DFT results

We ran AM05 on HfTa2Zr3GaBi2 [Amm2, #38] (remark: doubtful: the reference from which the result counts may be unsound) and found that its excess enthalpy over a mechanical mixture of P-62m Hf3Zr3GaBi2 and P-62m Ta3Zr3GaBi2 is -1.598 meV per atom.